DFT results

| Compound | Space group | Theory | Remark | ΔHf [eV/atom] | measured |
|---|---|---|---|---|---|
| VHfCSi | P4/mmm | PET-OMat-S (machine-learned potential) | - | 0.16 | - |
| SnNaAs | P63mc | PET-OMAD-S (machine-learned potential) | - | -0.31 | - |
| alpha-CsHF2 | I4/mcm | PET-MAD-S 1.6 (machine-learned potential) | - | -2.42 | formation enthalpy = -903.9 kJ/mol (298.15 K) |
| Pb2SSe | P3m1 | revPBE | - | -0.59 | - |
| beta-PtAl | - | MACE-MPA-0 (machine-learned potential) | - | -0.93 | PtAl (P213): formation enthalpy = -47.95 kcal/mol, or -1.04 eV/atom (298 K) |
| AlCuNi | I4mm | r²SCAN | doubtful: it includes the strain energy of another functional's geometry | -0.35 | - |
| IrRu | P-3m1 | r²SCAN | - | -0.02 | - |
| NbZr2CN2 | P3m1 | PET-OMAD-S (machine-learned potential) | - | -1.49 | - |
| WVCS | R3m | RPBE | - | -0.28 | - |
| NbHfSi | P3m1 | r²SCAN | - | -0.17 | - |
| NiCaCl3 | Pm-3m | r²SCAN | - | -1.41 | - |
| rock-salt ZnSe | - | LDA | - | -0.42 | ZnSe (stilleite, F-43m): formation enthalpy = -163 kJ/mol |
| CuZr | P4/nmm | GGA-PBEsol | - | -0.14 | - |
| half-Heusler ZnLiP | - | GGA-PBEsol | - | -0.55 | - |
| PbMg3S4 | Pm-3m | LAK | - | -1.21 | - |
| MgSrSi | P-6m2 | r²SCAN | - | -0.32 | - |